Computed values

Calculations on hafnium tantalum titanium nitride (HfTaTi2N2) in Pm with r2SCAN yield an electron-phonon coupling constant λ of 0.418 and an electrons' mean free path at 300 K of 4.140 nm.